Computed values

| formula | symmetry | method | volume [Å³ per atom] |
|---|---|---|---|
| MgBe3S3Se | P3m1, No. 156 | r2SCAN | 17.1 |